- pyrochlore Ir2La2O7: PBEsol electronic density of states near the Fermi level (within about 0.4 eV) 0.402 states/eV per atom
- Zr3Ge2 (P4/mbm, tetragonal), substitutional hafnium on the zirconium site (6-fold site), dopant: Hf, 16.7%: HSE06 electronic density of states near the Fermi level (within about 0.4 eV) 0.574 states/eV per atom
- Sn3Ti2SSe9 (P1, triclinic), neutral antisite sulfur on the selenium sublattice (site 8 of 9), cell size N_atoms = 30: rVV10 electronic density of states near the Fermi level (within about 0.4 eV) 0.390 states/eV per atom
- A15 PdV3, substitutional silver on the vanadium site, 1 of 24 replaced: HSE06 electronic density of states near the Fermi level (within about 0.4 eV) 0.761 states/eV per atom
- Sc2IrCo (Fm-3m), neutral Co-on-Ir antisite, 32-atom cell: r2SCAN electronic density of states near the Fermi level (within about 0.4 eV) 0.410 states/eV per atom, degree of spin polarisation around EF -9.32 %, net magnetic moment of the simulation cell (spin only) 3.132 μB, maximum site-projected spin moment 1.282 μB
- PtPd2B2 (C2, monoclinic): LDA electronic density of states near the Fermi level (within about 0.4 eV) 0.165 states/eV per atom
- Hf3Zr3TaN8 (R-3m), neutral Zr vacancy, 30-atom cell: vdW-DF3-opt1 electronic density of states near the Fermi level (within about 0.4 eV) 0.206 states/eV per atom
- WC-type zirconium monotelluride, substitutional scandium on the zirconium site, 1 of 18 replaced: r2SCAN+SOC electronic density of states near the Fermi level (within about 0.4 eV) 0.297 states/eV per atom